Calculated properties

ScNbIn in #107 by GGA-PBEsol (remark: doubtful: the cell is unstable against strain in DFT) -> elastic stiffness coefficient c11 70.66 GPa, elastic stiffness coefficient c12 158.0 GPa, elastic stiffness coefficient c13 97.24 GPa, elastic stiffness coefficient c33 102.9 GPa, elastic stiffness coefficient c44 95.98 GPa
Zr₂Al in #140, uniaxial [100] strain of +1.5% by HSE -> frequency of the lowest Γ-point optical mode (negative values denote imaginary frequencies) 101.1 cm⁻¹
CrTiSi₃C₅ in #156, biaxial ε∥ = -0.5%, (0001) plane by r²SCANh -> volume 11.0 Å^3/atom
La₂NiZn in #38, at p = 3 GPa by r²SCAN -> near-Fermi-level density of states (DOS, window half-width ≈ 0.2 eV) 0.916 states/eV per atom, average band velocity magnitude at EF 2.585 10⁵ m/s
rhombohedral LaFeO3 in R-3c by r²SCAN-L -> net magnetization 0.80 Bohr magnetons per atom; vs experimental value: LaFeO3 (orthorhombic perovskite, Pnma): saturation moment per atom = 0.0088 μB (single crystal, in a saturating field, weak ferromagnetic moment of canted antiferromagnet)
SrZn2Ge2 in P-3m1 by WC -> formation enthalpy -0.20 eV/atom
ordered Cd₀.₅Zn₀.₅S₀.₇₅Te₀.₂₅ in #160, -3% biaxial strain parallel to (0001), zero out-of-plane strain by HSE -> calculated bandgap 0.42 eV
Sr2Ca2Mg2AsP3 in Cm by r²SCAN -> static dielectric constant κ 15.1
HfZrIn in #129 by GGA-PBEsol -> volume 22.4 Å^3/atom
ordered HgS₀.₂₅Te₀.₇₅ in #160 by r²SCAN -> formation enthalpy -0.17 eV/atom
ordered Hf₀.₇₅Ti₀.₂₅Ir in #44 by mBEEF -> near-Fermi-level density of states (DOS, window half-width ≈ 0.2 eV) 0.594 states/eV per atom
AuSeO₃ in #11 by MACE-MPA-0 (machine-learned potential) (remark: doubtful: it relaxed to a cell whose proportions differ from the given one's by over 8%) -> volume 15.3 Å^3/atom
Sr₂LuSbO₆ in #12 by GGA-PBEsol -> electron effective mass 0.38 m₀
Cu2GeS3 in Imm2 by CHGNet 0.3.0 (machine-learned potential) -> volume 18.8 Å^3/atom
Cs₂PtP₂ in #63 by r²SCAN -> electron effective mass 0.67 m₀
MnCo2Al in Fm-3m, +1.2% biaxial strain in the (111) plane by GGA-PBEsol -> near-Fermi-level density of states (DOS, window half-width ≈ 0.2 eV) 0.545 states/eV per atom, average band velocity magnitude at EF 1.613 10⁵ m/s, near-EF spin polarization 80.66 %, largest single-site spin moment (m_max) 2.615 μ_B, energy difference ΔE with respect to the unstrained lattice 4.821 meV per atom, mean in-plane stress σ∥ (positive = tensile) 5.614 GPa